- ScNiIn5 in P4/mmm: DFT (r2SCAN) compression modulus 74 GPa
- intermetallic Co2Pd in No. 164: hybrid DFT (HSE06) calculated E_gap 0.00 eV